We ran PBEsol on ordered Si0.25Ge0.75O2 in P1 and found that its volume per atom is 15.9 Å^3/atom.
We ran HSE06 on Li2GaF5 in P4/mmm and found that its volume per atom is 13.8 Å^3/atom.
We ran BEEF-vdW on CuHg2InSe4 in I-4 and found that its volume per atom is 28.9 Å^3/atom.
We ran r²SCAN+D3(BJ) on monoclinic GeAs and found that its volume per atom is 23.5 Å^3/atom.
We ran vdW-DF2 on NaAlP2Se3S3 in P1 and found that its volume per atom is 24.9 Å^3/atom.
We ran LDA on chalcopyrite CdGeAs2 and found that its volume per atom is 24.3 Å^3/atom.
When In2Al2N3As in Pm is calculated with LDA, the volume per atom is 14.9 Å^3/atom.
We ran MS0 on Hf2Ru in P4/mmm and found that its volume per atom is 18.1 Å^3/atom.